First-principles data

r2SCAN+rVV10 gives LiAuI<sub>2</sub> (P-42m) a theoretical density of 5.81 g/cm3, a decomposition energy (negative if stable) of 35 meV/atom and an E<sub>coh</sub> of 2.76 eV/atom.

DFT-PBE predicts that PtSbSe (P2<sub>1</sub>3) has a computed energy gap of 0.00 eV.

HSE06 with spin-orbit coupling predicts that Cs<sub>2</sub>BaSrI<sub>6</sub> (C2/m) has a computed energy gap of 4.28 eV.

r2SCAN+rVV10 predicts that In<sub>2</sub>CrAsTe<sub>3</sub> (R3m) has a heat of formation of -0.39 eV/atom.

r2SCAN+rVV10 gives Mn<sub>2</sub>C<sub>6</sub>SbBr (P3m1) a net magnetic moment μ of 0.00 μB per atom.

DFT-HSE06 predicts that Pr<sub>4</sub>Lu<sub>2</sub>O<sub>9</sub> (C2/m) (remark: 4f levels left out) has a computed energy gap of 4.89 eV.

DFT-r2SCAN gives PaUTi (P-6m2) a largest local moment of 0.84 Bohr magnetons, a saturation magnetisation μ_0M_s of 0.00 T, an absolute value of the spin polarization at E<sub>F</sub> of 0.0 % and an energy advantage of parallel spin alignment over the best alternative arrangement of -39 meV per magnetic atom.

When SrP2O6 (amorphous) is measured, the optical gap is 6.8 eV (metaphosphate glass, thin sample, edge at 180 nm, VUV transmission edge). DD-r2SCANH with spin-orbit coupling gives SrP2O6 (C2) a computed energy gap of 9.85 eV.

DFT-r2SCAN predicts that ScCu<sub>5</sub> (F-43m) has a bulk modulus K of 135 GPa.

DFT-r2SCAN gives MgSi(OH)<sub>6</sub> (P1) a V/N of 7.0 Å^3/atom.

r2SCAN+rVV10 predicts that Sr<sub>6</sub>SbAsN<sub>2</sub> (Fm-3m) (spin-paired calculation) has a G of 43.4 GPa and a modulus of elasticity in tension of 102 GPa.

DFT-HSE06 predicts that Ag<sub>2</sub>Pd<sub>3</sub>O<sub>4</sub> (P6/mmm) has a computed energy gap of 1.81 eV.

DFT-PBE gives MnNb2O6 (R3) a net magnetic moment μ of 0.00 μB per atom.

G0W0 with spin-orbit coupling predicts that TlIF<sub>6</sub> (R3) has a computed energy gap of 6.99 eV.

r2SCAN+rVV10 predicts that Rb<sub>6</sub>La<sub>2</sub>I<sub>7</sub>Br<sub>5</sub> (P1) has a heat of formation of -1.89 eV/atom.

DFT-r2SCAN predicts that Li<sub>2</sub>NiH<sub>6</sub> (Fm-3m) has a theoretical density of 2.02 g/cm3, a decomposition energy (negative if stable) of 4 meV/atom and an E<sub>coh</sub> of 2.68 eV/atom.